DFT (PBEsol) gives randomly distributed substitutional Mn on Mo sites in cubic Mo in No. 229 (3.0 per 100 lattice sites, begun with parallel moments) an approximate Mo share of the projected DOS at the Fermi level of 92 % and an approximate Mn share of the projected DOS at the Fermi level of 8 %.

ωB97X-D3(BJ) gives the protonolysis reaction Ti(CH₃O)Cl₃(g) + CH₃OH(g) → Ti(CH₃O)₂Cl₂(g) + HCl(g) a R_Ti–Cl (reacting bond in reactant 1) of 2.18 angstrom, a Ti-Cl Mayer BO (reacting bond, reactant 1) of 1.10, a Hirshfeld charge of Ti in the first reactant of 0.48 e, a length of the reacting H–O bond in the second reactant of 0.96 angstrom and a Mayer's bond order for the reacting hydrogen-oxygen bond in the second-listed reactant of 0.98.

ωB97X-D3(BJ) gives the transition state of the gas-phase ligand exchange MoH2(EtCp)2 + SiH3N(CH3)2 → MoH(N(CH3)2)(EtCp)2 + SiH4 (singlet path) an imaginary frequency magnitude of 237 1/cm, a length of the additional Mo-Si bond between the two reactants of 3.18 angstrom, a Mayer bond order of the additional Mo–Si bond between the two reactants of 0.16 and a Hirshfeld group charge Q of the atoms originating from the first reactant of 0.23 e.

rev-vdW-DF2 predicts that the band of the Mo-N stretch of N bonded to Mo and Si (mixed with the Si-N stretch of N bonded to Mo and Si; twist of NH2 bonded to two Si; one mode per cell) at the reacting site before the step N-MoCl4* + NH3 → N-MoCl3(NH2)* + HCl (earlier: MoCl5 binds at N-H and loses Cl as HCl; one surface proton had also moved) on β-Si3N4(0001) with 6.0 NH2 and 6.0 NH per nm² (1.5 nm² cell) (remark: not checked against measurements) has an IR intensity per cell from the dynamic dipole normal to the surface of 180 km/mol.

DFT (r2SCAN) predicts that an extra C atom in amorphous WN (in one cell, at the highest saddle of the easiest endless path, with nearby atoms W 1.92, N 1.94, W 1.98, W 2.14 Å away) (remark: a learned potential made the glass) has a QTAIM charge on C of -0.88 e, a partial atomic volume Ω_C (rough estimate) of 11.6 Å3 and a maximum host-atom displacement (N atom) of 0.96 angstrom.

r²SCAN molecular dynamics predicts that one impact of a neutral 25 eV Kr atom on clean Cu(111) surface (incident along the normal, aimed at a point 0.1 Å from the highest Cu atom, on a line that passes 0.10 Å from Cu at the top and 1.36 Å from Cu 2.1 Å below the top, slab at 0 K, depths below the host's highest atom, negative above it) (remark: one trajectory, not a mean) has a lattice kinetic energy of the slab at time 1.3 fs of 0.00 eV, a lattice kinetic energy of the slab at time 9.8 fs of 0.00 eV, a lattice kinetic energy of the slab at time 18.4 fs of 0.00 eV, a lattice kinetic energy of the slab at time 27.1 fs of 0.01 eV, a lattice kinetic energy of the slab at time 36.4 fs of 1.82 eV and a lattice kinetic energy of the slab at time 38.7 fs of 4.66 eV.

rev-vdW-DF2 gives *AlH(CH₃)₂Cl → *AlH(CH₃)₂ + *Cl on the Al/Ru-terminated RuAl(110) facet (remark: the saddle is mainly another motion than the bond's breaking; further bonds break past the saddle) a TS Al···Cl distance (bond cleavage) of 2.71 angstrom, a transition-state imaginary-mode wavenumber with immobile slab atoms, sign dropped of 370 1/cm, a total net Bader charge of the adsorbed species in the TS geometry of -0.47 e and a zero-point energy contribution to the forward activation barrier of -0.03 eV.

ωB97M-V/SMD//B3LYP-D4 with 12 explicit outer waters plus a DLPNO-CCSD(T) correction found without them predicts that the deprotonation of [TaF₂(OH)₃(H₂O)] to [TaOF₂(OH)₂(H₂O)]⁻ and H⁺ in aqueous solution (remark: the same calculation in ωB97M-V/SMD missed its lab check; the method's mean absolute error on like measurements is 1.9 log units) has an acid dissociation constant (pKa) at 25 °C of 0.0.

binary-encounter-Bethe (BEB) theory on G0W0 levels//ωB97X-D3(BJ) gives gaseous Al(OMe)3 (name: trimethoxoaluminium) (remark: not checked against measurements) an electron-impact total ionization cross section (TICS) at 100 eV of 16.7 Å², an electron-impact total ionization cross section (TICS) at 200 eV of 13.7 Å², an electron-impact total ionization cross section (TICS) at 500 eV of 8.21 Å² and an electron-impact total ionization cross section (TICS) at 1000 eV of 5.02 Å².

HSE06 ΔSCF on r²SCAN geometries gives a Cl-for-O substitution complexed with a Hf-for-Zr substitution (ClO–HfZr) in monoclinic ZrO₂ in No. 14 (charge +1, on the O site with 3 Zr at 2.05 to 2.16 Å, atom: Cl with 1 Hf at 2.42 Å, 4 Zr at 2.43 to 3.30 Å and 9 O at 2.65 to 3.07 Å, part of the defect) (remark: such values missed their lab check, which had only other elements) a Cl 2p BE shift referenced to the chlorine-on-oxygen defect with charge +1 of 0.03 eV.

harmonic transition-state theory on RPBE//rev-vdW-DF2 predicts that the reaction Ir(hfac)(CO)2* → Ir(hfac)(CO)* + CO* on Ir(211) precovered with 2.2 Si per nm² (1.82 nm² cell, hfac: hexafluoroacetylacetonate) (remark: may be too fast, as any rise to the separated fragments isn't counted) has a 200 °C forward rate constant, log10(k/s⁻¹) of 12.0, a 300 °C forward rate constant, log10(k/s⁻¹) of 12.2, a 400 °C forward rate constant, log10(k/s⁻¹) of 12.4 and a log10 of the reactive sticking probability at 300 °C of -0.5.

DFT (r2SCAN) predicts that decohesion at a (100) layer of molybdenum atoms substituting for titanium in cubic TiN in No. 225 (2.79 Mo per nm² or 1 per 4 primitive cells of the plane, neutral cell, cut between atomic planes 2.12 Å apart, with Ti and N outermost on both sides, with Mo on the relaxed surface after cleaving) has a WF (of the face with Mo) of 2.90 eV.

harmonic transition-state theory on optB88-vdW//rev-vdW-DF2 predicts that the reaction cyclo[CH(SiI2)CHCHCHCH]* → cyclo[CH(SiI)CHCHCHCH]* + I* on Si/Ti-terminated C54-TiSi2(131) (axes a < b < c) (remark: the same calculation in rev-vdW-DF2 missed its lab check on barriers) has a 200 °C forward rate constant, log10(k/s⁻¹) of 9.5, a 300 °C forward rate constant, log10(k/s⁻¹) of 9.9, a 400 °C forward rate constant, log10(k/s⁻¹) of 10.3 and a base-10 logarithm of the per-site reverse rate constant in s⁻¹ at 300 °C and unit coverages of 4.4.

hybrid DFT (HSE06) gives a C-for-N substitution complexed with a C-for-N substitution (CN–CN) in orthorhombic Si₂N₂O in No. 36 (in its lowest form at each charge) (remark: not checked against measurements) a transition level ε(+2/0) measured from the VBM of 0.59 eV, a pressure derivative of the (+2/0) level position above the valence-band maximum of 17 meV/GPa and a linear pressure coefficient of E_CBM − ε(+2/0) of 41 meV/GPa.

HSEsol predicts that Hf on In's site next to Mg on In's site in bixbyite In2O3 in Ia-3 (in its lowest form at each charge) (remark: not checked against measurements) has a relaxation volume in charge state +1 with the Fermi level at the valence band maximum of -4.4 Å3 and a ΔV_rel (q = +1, EF = EC) of 1.2 Å3.

r²SCAN on r²SCAN+rVV10 geometries predicts that a Br atom (bonded to Hf; Br-Hf 2.50 Å; one of 2 alike) of intact adsorbed HfBr4 on amorphous SiO₂ (OSiMe3: 2.1 nm⁻², OH: 2.1 nm⁻²) (coverage 0.69 per nm²) (remark: one small patch, and a learned potential made the glass; the surface is metastable, as it has a lower form) has a Bader charge on Br in the ground state of -0.58 e, a Bader charge of Br with the core hole (hole charge included) of 0.10 e, a Bader electron gain ΔN of the adsorbate in response to core ionization (overestimates the transferred charge) of 0.11 and a CLS_max − CLS_min for Br 3d5/2 over like atoms (initial state) of 0.08 eV.

ωB97M-V without VV10//ωB97X-D3(BJ) gives gaseous NbCl4(OiPr) (name: tetrachloro(isopropoxo)niobium) (remark: not checked against measurements) a rotationally averaged electronic polarisability in the static limit of 22.1 Å3.

DFT (r2SCAN) predicts that cubic NiAl in No. 221 (in tension along [221], other stresses relaxed) (remark: past the first instability in r2SCAN) has an elastic strain energy per atom under a tensile strain of 25% of 323.0 meV atom⁻¹.

r²SCAN+rVV10 gives the reaction GeH3* → GeH2* + H* (decomposition of an adsorbed fragment; the group's H moves to a surface Ge atom that is three or more bonds from its site) at the two atoms of one dimer (Ge-GeH3 and Ge-H) on otherwise clean Ge(001)-2×1 with its in-plane lattice constant strained by −1.5% (2.48 nm² cell) (remark: not checked against measurements) a reaction energy of 0.53 eV and a reaction energy to the product at the most stable site found of -0.46 eV.

rev-vdW-DF2 gives solid Mn(C3HF4)(CO)5 (C3HF4 has SMILES FC(F)=[C-]C(F)F) (molecular crystal, space group P21/c, 4 formula units per primitive cell) (remark: this method missed its lab check on differences between like compounds) a ΔZPE of sublimation of -3.7 kJ mol⁻¹.

HISS gives a Si vacancy near the interface of SiO2 on the polar faces of 4H-SiC (model 3) (0.6 Å into the 4H-SiC from interface 1, the Si face, (0001), of 4H-SiC against SiO2, at a site bonded to 3 C + 1 O) (remark: one site in one model; includes a wider rearrangement of the stack; the same calculation in HSE06 missed its lab check) a thermodynamic transition level ε(-2/-3) relative to the 4H-SiC valence band maximum of 3.42 eV.

rev-vdW-DF2 predicts that Rh_Si in IrSi(011) (Si termination, depth 1.5 Å) (axes b < a < c) (remark: this method missed its lab check on pure metals; a whole plane shifted sideways, so it may depend on the slab's size; reference state: a whole plane shifted sideways, so it may depend on the slab's size) has an energy change on moving the impurity to this site from an equivalent site 4.5 Å below the surface of -0.44 eV.

DD-RSH-CAM gives Al on Sn's site in Zn2SnO4 in P4122 a nearest-neighbour Al–O distance, charge state +1 of 1.84 angstrom, a Δr(Al) from the lattice site, q = +1 of 0.25 angstrom, a nearest-neighbour Al–O distance, charge state -1 of 1.89 angstrom and a Δr(Al) from the lattice site, q = -1 of 0.00 angstrom.

DFT (r2SCAN) predicts that the 13 non-hydroxyl O atoms (those within 4 Å of the defect) at interstitial H (charge +1; as a hydroxyl; nearest metals Ga at 2.5 Å, In at 2.7 Å, Zn at 2.8 Å, Ga at 3.1 Å and In at 3.1 Å) in a-In–Ga–Zn–O with cation ratio In:Ga:Zn = 3:2:1 (remark: not checked against measurements; a learned potential made the glass; includes a lasting rearrangement of the glass; without the cell's charged background, about 0.2 eV higher per unit of positive charge) has an average initial-state O 1s BE shift vs. the same atoms in the defect-free cell of 0.19 eV.